Simulation summary

r2SCAN meta-GGA run on orthorhombic Al1 Cu1 Nb2 [Pmmm], biaxially strained by +1% in the (001) plane (remark: doubtful) finished: mean Fermi velocity = 3.613 10⁵ m/s
DFT (PBEsol) run on GeSi5 [Pmma], -2.4% uniaxial strain along [010], other dimensions held (remark: doubtful: the gap is so narrow that the bands may be inverted) finished: hole mass (harmonic mean over directions) = 0.201 m_e
PET-OMat-S (machine-learned potential) run on La4PdNiO8 [C2/m] (remark: not the ground state; without LO-TO splitting) finished: highest zone-center phonon = 705 cm⁻¹
DFT (PBEsol) run on monoclinic Ge1 Si5 W3 [Cm] finished: volume = 13.6 Å³ per atom
DFT (PBE) run on cubic CoSbS (cobalt sulfoantimonide) [P2₁3], -1.5% strain along the [001] axis, no transverse cell relaxation finished: mean distance to the nearest neighbour = 2.370 Å, shortest distance from Sb to its first shell of neighbours = 2.505 Å, longest distance from Sb to its first shell of neighbours = 2.534 Å
DFT-LDA run on tetragonal Nb1 O5 Ta1 [I4mm] finished: calculated band gap = 1.22 eV
DFT-LDA run on monoclinic Mn1 Na2 O3 [C2/m] (remark: not the ground state) finished: magnetic moment = 0.50 μB per atom
MACE-MPA-0 (machine-learned potential) run on cubic Au1 Ga2 Li1 [Fm-3m] (remark: without LO-TO splitting) finished: highest zone-center phonon = 276 cm⁻¹